DFT results

CaGa2NiRu (space group I-4m2), (100)-oriented surface, d_slab = 6.2 Å by HSE06 hybrid DFT (remark: doubtful: it includes the strain energy of another functional's geometry) -> surface energy σ 1.54 J m-2
Br4Cs5H (space group I4/mmm), (100)-oriented surface, d_slab = 10.1 Å by HISS+SOC -> EA 1.13 eV
Cu3Pt4 (space group I4/mmm) by HSE06 hybrid DFT -> theoretical band gap Eg 0.00 eV
Ge2MoSi2Ti (space group F222) by PET-OMAD-S (machine-learned potential) -> atomic volume 14.3 Å³ per atom
Ni2Si3Ti (space group I4/mmm), (101)-oriented surface, d_slab = 11.0 Å by r2SCAN+rVV10 -> vacuum work function 4.60 eV
Y2Pd2In, (100) film, about 8 Å thick, with Ge for the outermost Pd by HSE06 hybrid DFT -> electronic DOS in a window of about ±0.2 eV centered on the Fermi energy 0.455 states/eV per atom
Ca2Cu4Ge3Zn (space group P-4m2), neutral carbon interstitial, pure-element reservoirs, 30-atom supercell by DFT (PBEsol) -> defect formation enthalpy ΔHf 3.04 eV
HfAuIn (space group F-43m), Cd substituting for Au, 1 in 16 by DFT (PBEsol) (remark: doubtful) -> substitution energy 2.10 eV